anatase-structured TiO2–SiO2 ordered as a (001) superlattice, 2 and 1 cation planes in turn, stress-free, space group C2/c, the ideal anatase cell's axes a ≤ b | PBEsol on r2SCAN+rVV10 geometries (remark: not checked against measurements) | mean Born effective charge of Ti along a 5.71 e | mean Born effective charge of Ti along b 5.71 e | mean Born effective charge of Ti along c 4.60 e | mean Born effective charge of Si along a 3.90 e | mean Born effective charge of Si along b 3.90 e | mean Born effective charge of Si along c 4.26 e
anatase TiO2 co-doped with 1 Sc and 1 Sb on Ti sites per 16 formula units, lowest arrangement found, stress-free, space group Pm, the ideal anatase cell's axes a ≤ b | PBEsol on r2SCAN+rVV10 geometries (remark: not checked against measurements) | mean Born effective charge of Ti along a 6.35 e | mean Born effective charge of Ti along b 6.30 e | mean Born effective charge of Ti along c 5.58 e | mean Born effective charge of Sb along a 5.80 e | mean Born effective charge of Sb along b 5.94 e | mean Born effective charge of Sb along c 5.08 e